Computed values

BiRuTaO7 in P-1 | r²SCAN+rVV10 | density: 7.94 g/cm³ | energy above competing phases: 98 meV/atom | cohesive energy: 5.52 eV/atom
Li8GeO3N2 in I-4m2 | r2SCAN | density: 2.88 g/cm³ | energy above competing phases: 46 meV/atom | cohesive energy: 3.90 eV/atom